Computed values

r2SCAN on HSE06 geometries predicts that Lu on Hf's site next to Ta on Hf's site in monoclinic HfO2 in P21/c (charge -1, spin 1/2, about C1 symmetry, nucleus: O with 3 Hf at 2.11 to 2.27 Å and 1 Ta at 2.20 Å, 2.2 Å from the atom with the most spin) (remark: in a test radical the isotropic part was over 25% off the all-electron value) has an isotropic part of the ¹⁷O hyperfine tensor of -3.33 MHz and a ¹⁷O anisotropic HFCC A$_{aniso}$ (A∥ = A$_{iso}$ + 2A_aniso) of -3.83 MHz.